First-principles data

An O atom (bonded to 1 Zn at 1.93 Å and 2 In at 2.06 Å; 2.7 Å from the defect's centre; 2.8 Å into the amorphous InGaZnO4 from the interface) at a Ga vacancy with added H (charge -2; 1.1 Å into the amorphous InGaZnO4 from the interface) in a stack of model 2 of the amorphous SiO₂/amorphous InGaZnO₄ heterostructure was studied in r²SCAN ΔSCF on HSE06 geometries (remark: atoms' shifts narrowly missed their lab check; one small model of the interface; includes a wider rearrangement of the stack; atoms move off their sites), where its oxygen 1s binding energy minus its average over the interior of the amorphous InGaZnO₄ lacking the defect equals -1.00 eV.
Within HSE06 ΔSCF, an O atom (bonded to 1 Ga at 1.80 Å, 1 Hf at 1.98 Å and 1 In at 2.23 Å; 2.2 Å from the defect's centre; 0.8 Å into the amorphous InGaZnO4 from the interface) at an O vacancy (charge +2; 0.9 Å into the amorphous InGaZnO4 from the interface) in a stack of amorphous HfO₂ film on amorphous InGaZnO₄ (remark: atoms' shifts narrowly missed their lab check; one small model of the interface; includes a wider rearrangement of the stack) is found to have an oxygen 1s binding energy minus its average over the interior of the amorphous InGaZnO₄ lacking the defect of 0.23 eV.
In on Hf's site next to Sn on Hf's site in monoclinic HfO2 in P21/c (charge -1, atom: O with 2 Hf at 2.12 to 2.24 Å, 1 Sn at 2.14 Å and 1 In at 2.26 Å, 2.1 Å from the defect) was studied in r²SCAN ΔSCF (remark: such values missed their lab check), where its O 1s BE shift referenced to the same crystallographic site in the pristine host equals -0.36 eV, its ΔEB(O 1s) relative to the perfect-crystal O site average equals -0.12 eV, its initial-state contribution to the O 1s core-level shift relative to the same site in the perfect crystal equals -0.23 eV and its screening contribution to the O 1s binding-energy shift with respect to the corresponding site in the pristine crystal equals -0.13 eV.
Within HSE06 ΔSCF on r²SCAN geometries, an O atom (neighbours Ga at 1.83 Å (which has 4 O), Ga at 1.87 Å (4 O), Zn at 1.97 Å (4 O); 2.84 Å from the defect) at an O vacancy holding one H (charge +1; as H on metal; the missing O was bonded to 3 Ga; nearest metals Ga at 1.8 Å, Ga at 1.9 Å, Ga at 2.9 Å, Ga at 3.5 Å and Zn at 3.5 Å) in amorphous GaZnO_x (Ga/Zn = 2/1) (remark: not checked against measurements; a learned potential made the glass; without the cell's charged background, about 0.2 eV higher per unit of positive charge) is found to have a ΔEB(O 1s) with respect to the pristine-film O average of 0.51 eV.
Within HSE06 ΔSCF on r²SCAN geometries, an O atom (neighbours Ga at 1.82 Å (which has 4 O), In at 2.13 Å (6 O), In at 2.19 Å (6 O); 3.36 Å from the defect) at an O vacancy (charge +2; the missing O was bonded to 1 In and 2 Ga; nearest metals In at 2.3 Å, Ga at 2.3 Å, Ga at 2.4 Å, In at 2.9 Å and In at 3.4 Å) in amorphous In-Ga-Zn-O (In:Ga:Zn = 3:2:1) (remark: not checked against measurements; a learned potential made the glass; includes a lasting rearrangement of the glass; without the cell's charged background, about 0.2 eV higher per unit of positive charge) is found to have a ΔEB(O 1s) with respect to the pristine-film O average of -0.13 eV.
Within LAK ΔSCF on r²SCAN geometries, an O atom (neighbours Ga at 1.87 Å (which has 4 O), In at 2.20 Å (6 O), Zn at 2.22 Å (5 O), In at 2.24 Å (6 O)) in amorphous In-Ga-Zn-O (In:Ga:Zn = 2:3:1) (defect-free, quenched sample 7) (remark: not checked against measurements; a learned potential made the glass) is found to have a ΔEB(O 1s) with respect to the pristine-film O average of -0.15 eV.
An O atom (neighbours Ga at 1.81 Å (which has 4 O), In at 2.08 Å (5 O), In at 2.15 Å (6 O); 2.93 Å from the defect) at an O vacancy holding one H (charge -1; as H on metal; the missing O was bonded to 1 In, 2 Ga and 1 Zn; nearest metals Zn at 2.1 Å, In at 2.2 Å, Ga at 2.2 Å, Ga at 2.8 Å and Zn at 3.1 Å) in amorphous In-Ga-Zn-O (In:Ga:Zn = 1:4:1) was studied in LAK ΔSCF on r²SCAN geometries (remark: not checked against measurements; a learned potential made the glass; it may ionize in a larger cell; metals trap two of the electrons, and in HSE06 such forms are almost never as stable as charge +1; without the cell's charged background, about 0.2 eV higher per unit of positive charge), where its ΔEB(O 1s) with respect to the pristine-film O average equals -0.90 eV.
An O atom (in C2H3O2; bonded to C, and to Si of the surface) of reacted acetic acid (split into C2H3O2 (on Si) and H (on N)) on amorphous Si₃N₄ surface with F and NH densities of 4.3 and 4.3 nm⁻², respectively (coverage 0.86 per nm²) was studied in r²SCAN ΔSCF on r²SCAN+rVV10 geometries (remark: not checked against measurements; one small patch, and a learned potential made the glass; the surface is metastable, as it has a lower form; other products may be lower), where its chemical shift ΔEb of the oxygen 1s binding energy relative to oxygen bonded to carbon in AcOH vapour equals -0.60 eV, its ΔBE_initial(O 1s) vs. O bonded to C in AcOH(g) equals 1.07 eV and its final-state effect on the O 1s core-electron binding energy shift from O bonded to C in gaseous AcOH equals -1.67 eV.
A fluorine–vacancy defect pair (F(O)–V(O)) in C-type scandia (charge -1, atom: O with 4 Sc at 2.03 to 2.12 Å, 4.6 Å from the defect) was studied in PBEsol ΔSCF on r²SCAN geometries (remark: such values missed their lab check), where its EB(O 1s) − EB(O 1s, perfect crystal) equals -0.38 eV.
Within PBEsol ΔSCF on HSE06 geometries, an O atom (bonded to 1 H at 1.04 Å and 2 Si at 1.74 to 1.79 Å; bonded to the added H; 0.4 Å into the amorphous SiO2 from the interface) at interstitial H (charge +1; 1.3 Å into the amorphous SiO2 from the interface) in a stack of SiO₂-covered 4H-SiC(1-100) (remark: atoms' shifts narrowly missed their lab check; one small model of the interface) is found to have a ΔEB(O 1s) relative to the same atom in the defect-free system of 2.68 eV, an initial-state O 1s binding energy shift relative to the same atom in the defect-free structure of 2.56 eV and a screening part of the defect-induced O 1s core-level shift (same atom, with vs. without the defect) of 0.12 eV.
An O atom (of a hydroxyl; neighbours In at 2.13 Å (which has 5 O), In at 2.16 Å (5 O); H at 0.983 Å; 0.98 Å from the defect) at interstitial H (charge -1; as a hydroxyl; nearest metals In at 2.4 Å, In at 2.7 Å, In at 2.7 Å, In at 3.0 Å and Ga at 3.2 Å) in amorphous In-Ga-Zn-O (In:Ga:Zn = 3:1:1) was studied in LAK ΔSCF on r²SCAN geometries (remark: a learned potential made the glass; the structure isn't a minimum in HSE06; it may ionize in a larger cell; metals trap two of the electrons, and in HSE06 such forms are almost never as stable as charge +1; without the cell's charged background, about 0.2 eV higher per unit of positive charge), where its ΔEB(O 1s) with respect to the pristine-film O average equals 1.38 eV.
An O atom (neighbours Ga at 1.86 Å (which has 4 O), Ga at 1.89 Å (3 O), In at 2.13 Å (6 O); 2.42 Å from the defect) at an O vacancy holding one H (charge -1; as H on metal; the missing O was bonded to 1 In and 2 Ga; nearest metals Ga at 1.4 Å, Ga at 1.6 Å, In at 2.4 Å, Ga at 2.9 Å and Ga at 3.4 Å) in amorphous InGaO_x (In/Ga = 1/5) was studied in HSE06 ΔSCF on r²SCAN geometries (remark: not checked against measurements; a learned potential made the glass; metals trap two of the electrons, and in HSE06 such forms are almost never as stable as charge +1; without the cell's charged background, about 0.2 eV higher per unit of positive charge), where its ΔEB(O 1s) with respect to the pristine-film O average equals -0.75 eV.
Within HSE06 ΔSCF on r²SCAN+rVV10 geometries, an O atom (in C4H12O4Ti; bonded to C and Ti; O-C 1.40 Å, O-Ti 1.77 Å) of reacted Ti(OMe)4 (turned into C4H12ClO4Ti (with Cl from the slab, on Si)) on Cl-terminated Si(100)-(2×1) (one Cl per dimer atom) (coverage 0.85 per nm²) (remark: not checked against measurements; other products may be lower) is found to have a core-level O 1s binding-energy shift (relative to O bonded to C and Ti in gaseous Ti(OMe)4) of 0.12 eV.
An O atom (bonded to 4 Hf at 2.06 to 2.51 Å; 2.6 Å from the defect's centre; 4.3 Å into the amorphous HfO2 from the interface) at an O vacancy (charge -2; spin moment 2 μB; 5.1 Å into the amorphous HfO2 from the interface) in a stack of amorphous HfO₂ film on amorphous Al₂O₃ was studied in PBEsol ΔSCF on HSE06 geometries (remark: atoms' shifts narrowly missed their lab check; one small model of the interface; the mean of any spin-split line; includes a wider rearrangement of the stack), where its oxygen 1s binding energy minus its average over the interior of the amorphous HfO₂ lacking the defect equals -0.33 eV.
An O atom (neighbours Zn at 1.92 Å (which has 4 O), Zn at 2.07 Å (4 O), In at 2.11 Å (5 O), In at 2.43 Å (5 O); 2.37 Å from the defect) at interstitial H (charge -1; as H on metal; nearest metals In at 1.8 Å, In at 1.9 Å, Zn at 2.9 Å, Zn at 3.0 Å and Zn at 3.2 Å) in amorphous InZnO_x (In/Zn = 1/1) was studied in r²SCAN ΔSCF (remark: not checked against measurements; a learned potential made the glass; usually not the lowest form at this charge; without the cell's charged background, about 0.2 eV higher per unit of positive charge), where its ΔEB(O 1s) with respect to the pristine-film O average equals -0.07 eV.
An O atom (bonded to 2 Si at 1.64 to 1.66 Å with an angle of 131°; 5.0 Å from the defect's centre; 1.5 Å into the amorphous SiO2 from the interface) at interstitial H (charge +1; 0.3 Å into the β-Ga2O3 from the interface) in a stack of a-SiO₂/β-Ga₂O₃(-201) was studied in PBEsol ΔSCF on HSE06 geometries (remark: atoms' shifts narrowly missed their lab check; one small model of the interface; a lower structure may be missing; includes this model's interface dipole), where its O 1s core-level binding-energy shift vs. the mean line in undefected β-Ga₂O₃ equals 1.80 eV, its initial-state part of the O 1s shift (relative to the mean line inside the β-Ga2O3 without the defect) equals 0.64 eV and its final-state (screening) part of the O 1s shift (relative to the mean line inside the β-Ga2O3 without the defect) equals 1.16 eV.
Within PBEsol ΔSCF on r²SCAN geometries, an indium–indium defect pair (In(Sn)–In(Sn)) in tetragonal tin monoxide (charge 0, atom: O with 3 Sn at 2.18 to 2.20 Å and 1 In at 2.30 Å, 2.3 Å from the defect) (remark: such values missed their lab check; less sure, as charge may have moved towards the hole) is found to have an EB(O 1s) − EB(O 1s, perfect crystal) of -0.11 eV.
Within HSE06 ΔSCF, an O atom (bonded to 2 Al at 1.80 to 1.97 Å, 1 Ga at 1.89 Å and 1 Zn at 2.19 Å; 4.6 Å from the defect's centre; 0.4 Å into the amorphous Al2O3 from the interface) at an O vacancy (charge +2; 1.4 Å into the amorphous InGaZn4O7 from the interface) in a stack of amorphous Al₂O₃ film on amorphous InGaZn₄O₇ (remark: atoms' shifts narrowly missed their lab check; one small model of the interface) is found to have a ΔEB(O 1s) relative to the same atom in the defect-free system of 0.76 eV.
An O atom (neighbours In at 2.15 Å (which has 6 O), In at 2.16 Å (5 O), In at 2.19 Å (5 O), In at 2.33 Å (4 O); 2.47 Å from the defect) at an O vacancy holding two H (charge 0; as two H on metals; the missing O was bonded to 4 In; nearest metals In at 2.0 Å, In at 2.2 Å, In at 2.3 Å, In at 2.4 Å and In at 3.3 Å) in amorphous In2O3 was studied in LAK ΔSCF on r²SCAN geometries (remark: not checked against measurements; a learned potential made the glass), where its ΔEB(O 1s) with respect to the pristine-film O average equals 0.00 eV.
An indium–oxygen defect pair (In(Ga)–Oᵢ) in beta-gallium(III) oxide in C2/m (charge -2, on the O site with 3 Ga at 1.84 to 1.94 Å and the Ga site with 6 O at 1.94 to 2.07 Å, atom: O with 2 Ga at 1.93 to 1.95 Å, 1 In at 2.16 Å and 2 O at 2.40 to 2.46 Å, part of the defect) was studied in HSE06 ΔSCF on r²SCAN geometries (remark: such values missed their lab check), where its ΔEB(O 1s) relative to the perfect-crystal O site average equals -2.44 eV.
Within r²SCAN ΔSCF on r²SCAN+rVV10 geometries, an O atom (in ClMoO2; bonded to Mo) of reacted MoO2Cl2 (split into ClMoO2 (on O and Ti) and Cl (on Ti)) on pristine (110) facet of rutile-type TiO₂ (coverage 0.87 per nm²) (remark: not checked against measurements; other products may be lower) is found to have a chemical shift ΔEb of the oxygen 1s binding energy relative to oxygen bonded to molybdenum in MoO₂Cl₂ vapour of -1.28 eV, a ΔBE_initial(O 1s) vs. O bonded to Mo in MoO₂Cl₂(g) of 0.22 eV and a final-state effect on the O 1s core-electron binding energy shift from O bonded to Mo in gaseous MoO₂Cl₂ of -1.50 eV.
Within r²SCAN ΔSCF, an O atom (neighbours Zn at 1.82 Å (which has 3 O), Ga at 1.87 Å (4 O), Zn at 1.97 Å (4 O); 3.85 Å from the defect) at an O vacancy with one H 2.1 Å away (charge +1; as H on metal; the missing O was bonded to 3 Ga; the metals nearest to the vacant site are Ga at 1.9 Å, Ga at 2.2 Å, Ga at 2.4 Å, Zn at 2.6 Å and Zn at 2.7 Å) in amorphous Ga-Zn oxide (Ga:Zn = 1:2) (remark: not checked against measurements; a learned potential made the glass; without the cell's charged background, about 0.2 eV higher per unit of positive charge) is found to have a ΔEB(O 1s) with respect to the pristine-film O average of 0.37 eV.
A calcium–vacancy defect pair (Ca(Al)–V(O)) in alpha-aluminum oxide (charge -1, atom: O with 3 Al at 1.79 to 1.91 Å and 1 Ca at 2.10 Å, 2.1 Å from the defect) was studied in HSE06 ΔSCF on r²SCAN geometries (remark: such values missed their lab check), where its EB(O 1s) − EB(O 1s, perfect crystal) equals -1.11 eV.
An O atom (in O2; bonded to O, and to Ga of the surface) of reacted O3 (split into O2 (on As and Ga) and O (on As and Ga)) on bare In0.5Ga0.5As(110) (coverage 0.69 per nm²) was studied in HSE06 ΔSCF on r²SCAN+rVV10 geometries (remark: not checked against measurements; the alloy is an ordered stand-in; other products may be lower; less sure, as electrons probably drifted into a level that the hole pulls down), where its core-level shift of O 1s with respect to the O bonded to 2 O in gaseous O₃ equals -11.50 eV.